compound, system, method, density of states within about 0.2 eV of the Fermi level [states/eV per atom], spin polarisation near the Fermi level [%], largest spin moment on one atom [μB]
L12 Co₃Pt(111) surface, 4.2 Å film, r2SCAN, 0.866, -61.08, 2.072